{"formula": "surface reaction of acac ligands with adsorbed N₂H₄ to adsorbed Hacac and NH₂NH on Ir(111)", "case": "Hacac: acetylacetone (enol), acac: acetylacetonate", "xc": "rev-vdW-DF2", "remark": "not checked against measurements", "energy of reaction with all species adsorbed separately [eV]": -0.22}